We ran r2SCAN+SOC on a (100) film of PdPb2 (about 14 Å thick) and found that its work function is 3.89 eV.